Si3Ge:Bi (P-4m2, [Bi] = 3.8×10²⁰ cm⁻³, 3.12% of Ge sites), neutral dopants arranged periodically in an ordered alloy, fixed undoped r2SCAN cell, without spin-orbit interaction; HSE06 on r2SCAN geometries (remark: not checked against measurements; the sampled k-points may miss some valleys); penetration of the Fermi level into the conduction band of the impurity-free host with as many electrons in a uniform positive background: 0.301 eV
Se-doped BAs (F-43m, 6.25% of As sites substituted, 2.3×10²¹ cm⁻³), neutral dopants on a regular lattice, r2SCAN cell of the dopant-free crystal, SOC off; TASK on r2SCAN geometries (remark: not checked against measurements); Fermi energy measured from the bottom of the conduction band: 0.443 eV
substitutionally Ga-doped MgZnO2 (Pmc21, 6.25% of Zn sites, 1.3×10²¹ cm⁻³), neutral dopants arranged periodically in an ordered alloy, fixed undoped r2SCAN cell, without spin-orbit interaction; r2SCAN (remark: not checked against measurements); Fermi energy referenced to the CBM (RBA, dopant-free host, same electron density): 1.096 eV; Fermi-level density of states N(EF) for the same number of electrons in rigid host bands: 2.3e+21 per eV per cm³
heavily doped CdTe (F-43m) with 3.12% substitution of Te by I ([I] = 4.5×10²⁰ cm⁻³), periodically repeated neutral impurity, at the pure host's r2SCAN+rVV10 lattice constants, SOC not included; r2SCAN (remark: not checked against measurements); Fermi energy referenced to the CBM (RBA, dopant-free host, same electron density): 1.003 eV; Fermi-level density of states N(EF) for the same number of electrons in rigid host bands: 1.9e+21 per eV per cm³
cubic ZnS (F-43m) with Br at 1.56% of the S positions and a dopant density of 4.0 × 10²⁰ /cm³, neutral dopants on a regular lattice, r2SCAN cell of the dopant-free crystal, SOC off; LAK on r2SCAN geometries (remark: not checked against measurements); Fermi energy referenced to the CBM (RBA, dopant-free host, same electron density): 0.680 eV; Fermi-level density of states N(EF) for the same number of electrons in rigid host bands: 1.2e+21 per eV per cm³
heavily doped CdTe (F-43m) with 1.56% substitution of Te by Br ([Br] = 2.3×10²⁰ cm⁻³), periodically repeated neutral impurity, at the pure host's r2SCAN+rVV10 lattice constants, SOC not included; TASK on r2SCAN geometries (remark: not checked against measurements); Fermi energy measured from the bottom of the conduction band: 0.641 eV